{"compound": "amorphous indium gallium zinc oxide with an atomic ratio of In:Ga:Zn = 1:3:2", "system": "In atom (neighbours O at 2.09, 2.10, 2.12, 2.20 and 2.33 Å; nearest metal Zn at 2.90 Å; 4.74 Å from the defect) at an O vacancy (charge +1; the missing O was bonded to 2 Ga and 1 Zn; nearest metals Ga at 1.6 Å, Zn at 1.9 Å, Ga at 2.5 Å, Ga at 3.0 Å and In at 3.5 Å)", "method": "LAK on r²SCAN geometries", "remark": "not checked against measurements; a learned potential made the glass; it may ionize in a larger cell; the isotropic part lacks core polarization; this form is never the stable one in HSE06", "A_iso(¹¹⁵In) [MHz]": 314, "smallest-magnitude principal value of the ¹¹⁵In hyperfine tensor [MHz]": 310, "principal value of A(¹¹⁵In) with the second-largest magnitude [MHz]": 310, "largest-magnitude principal value of the ¹¹⁵In hyperfine tensor [MHz]": 324}
{"compound": "non-crystalline In-Ga oxide of metal composition In:Ga = 3:1", "system": "In atom (neighbours O at 2.08, 2.08, 2.14, 2.18 and 2.29 Å; nearest metal In at 3.11 Å; 3.27 Å from the defect) at an O vacancy holding one H (charge 0; as H on metal; the missing O was bonded to 4 In; nearest metals In at 1.9 Å, In at 2.0 Å, In at 2.4 Å, In at 3.8 Å and In at 3.8 Å)", "method": "HSE06 on r²SCAN geometries", "remark": "not checked against measurements; a learned potential made the glass; it may ionize in a larger cell; this method's Ga and In couplings were 30 to 70% too small in two measured radicals; the isotropic part lacks core polarization; this form is never the stable one in HSE06", "A_iso(¹¹⁵In) [MHz]": 171, "smallest-magnitude principal value of the ¹¹⁵In hyperfine tensor [MHz]": 167, "principal value of A(¹¹⁵In) with the second-largest magnitude [MHz]": 167, "largest-magnitude principal value of the ¹¹⁵In hyperfine tensor [MHz]": 180}
{"compound": "InGaZnO4 (amorphous, quench rate = 3 K/ps)", "system": "In atom (neighbours O at 2.08, 2.11, 2.21, 2.25, 2.42 and 2.46 Å; nearest metal Ga at 3.18 Å; 5.35 Å from the defect) at an O vacancy (charge +1; the missing O was bonded to 2 In, 1 Ga and 1 Zn; nearest metals Zn at 1.8 Å, In at 2.0 Å, Ga at 2.1 Å, In at 3.1 Å and Ga at 3.6 Å)", "method": "HSE06 on r²SCAN geometries", "remark": "not checked against measurements; a learned potential made the glass; it may ionize in a larger cell; this method's Ga and In couplings were 30 to 70% too small in two measured radicals; the isotropic part lacks core polarization; this form is never the stable one in HSE06", "A_iso(¹¹⁵In) [MHz]": 94.0, "smallest-magnitude principal value of the ¹¹⁵In hyperfine tensor [MHz]": 92.0, "principal value of A(¹¹⁵In) with the second-largest magnitude [MHz]": 93.0, "largest-magnitude principal value of the ¹¹⁵In hyperfine tensor [MHz]": 98.0}
{"compound": "non-crystalline In-Zn oxide of metal composition In:Zn = 1:5", "system": "In atom (neighbours O at 2.06, 2.19, 2.21 and 2.28 Å; nearest metal Zn at 2.79 Å; 1.96 Å from the defect) with the most spin in its sphere at an O vacancy (charge +1; the missing O was bonded to 2 In and 2 Zn; nearest metals In at 2.0 Å, Zn at 2.1 Å, In at 2.5 Å, Zn at 2.6 Å and Zn at 3.4 Å)", "method": "LAK on r²SCAN geometries", "remark": "not checked against measurements; a learned potential made the glass; it may ionize in a larger cell; the isotropic part lacks core polarization; this form is never the stable one in HSE06", "A_iso(¹¹⁵In) [MHz]": 4050, "smallest-magnitude principal value of the ¹¹⁵In hyperfine tensor [MHz]": 3965, "principal value of A(¹¹⁵In) with the second-largest magnitude [MHz]": 3972, "largest-magnitude principal value of the ¹¹⁵In hyperfine tensor [MHz]": 4212}
{"compound": "non-crystalline In-Ga oxide of metal composition In:Ga = 2:1", "system": "In atom (neighbours O at 2.05, 2.06 and 2.11 Å; nearest metal In at 3.09 Å; 2.18 Å from the defect) at an O vacancy (charge +1; the missing O was bonded to 4 In; nearest metals In at 2.1 Å, In at 2.2 Å, In at 2.3 Å, In at 2.7 Å and Ga at 3.6 Å)", "method": "LAK on r²SCAN geometries", "remark": "not checked against measurements; a learned potential made the glass; the isotropic part lacks core polarization; this form is never the stable one in HSE06", "A_iso(¹¹⁵In) [MHz]": 1087, "smallest-magnitude principal value of the ¹¹⁵In hyperfine tensor [MHz]": 1024, "principal value of A(¹¹⁵In) with the second-largest magnitude [MHz]": 1029, "largest-magnitude principal value of the ¹¹⁵In hyperfine tensor [MHz]": 1207}
{"compound": "non-crystalline In-Zn oxide of metal composition In:Zn = 1:1", "system": "In atom (neighbours O at 2.08, 2.12, 2.23 and 2.41 Å; nearest metal Zn at 2.94 Å; 1.69 Å from the defect) with the most spin in its sphere at an O vacancy (charge +1; the missing O was bonded to 1 In and 3 Zn; nearest metals In at 1.7 Å, Zn at 2.2 Å, Zn at 2.4 Å, Zn at 2.9 Å and Zn at 3.3 Å)", "method": "LAK on r²SCAN geometries", "remark": "not checked against measurements; a learned potential made the glass; it may ionize in a larger cell; the isotropic part lacks core polarization; this form is never the stable one in HSE06", "A_iso(¹¹⁵In) [MHz]": 3645, "smallest-magnitude principal value of the ¹¹⁵In hyperfine tensor [MHz]": 3560, "principal value of A(¹¹⁵In) with the second-largest magnitude [MHz]": 3568, "largest-magnitude principal value of the ¹¹⁵In hyperfine tensor [MHz]": 3806}
{"compound": "non-crystalline In-Zn oxide of metal composition In:Zn = 1:3", "system": "In atom (neighbours O at 2.08, 2.13 and 2.13 Å; nearest metal Zn at 2.78 Å; 2.13 Å from the defect) with the most spin in its sphere at an O vacancy holding one H (charge 0; as H on metal; the missing O was bonded to 2 In and 2 Zn; nearest metals Zn at 2.0 Å, In at 2.1 Å, In at 2.4 Å, Zn at 3.0 Å and Zn at 3.1 Å)", "method": "LAK on r²SCAN geometries", "remark": "not checked against measurements; a learned potential made the glass; the isotropic part lacks core polarization; this form is never the stable one in HSE06", "A_iso(¹¹⁵In) [MHz]": 4713, "smallest-magnitude principal value of the ¹¹⁵In hyperfine tensor [MHz]": 4604, "principal value of A(¹¹⁵In) with the second-largest magnitude [MHz]": 4611, "largest-magnitude principal value of the ¹¹⁵In hyperfine tensor [MHz]": 4924}
{"compound": "amorphous In-Ga-Zn oxide (In:Ga:Zn = 4:1:1)", "system": "In atom (neighbours O at 2.12, 2.15, 2.17, 2.26 and 2.30 Å; nearest metal Ga at 3.23 Å; 1.9 Å from the defect) at an O vacancy holding one H (charge 0; as H on metal; the missing O was bonded to 3 In and 1 Zn; nearest metals In at 1.9 Å, Ga at 1.9 Å, In at 2.5 Å, In at 3.0 Å and Zn at 3.0 Å)", "method": "r2SCAN", "remark": "not checked against measurements; a learned potential made the glass; the structure isn't a minimum in HSE06; it may ionize in a larger cell; this method's Ga and In couplings were 30 to 70% too small in two measured radicals; the isotropic part lacks core polarization; this form is never the stable one in HSE06", "A_iso(¹¹⁵In) [MHz]": 1225, "smallest-magnitude principal value of the ¹¹⁵In hyperfine tensor [MHz]": 1175, "principal value of A(¹¹⁵In) with the second-largest magnitude [MHz]": 1179, "largest-magnitude principal value of the ¹¹⁵In hyperfine tensor [MHz]": 1322}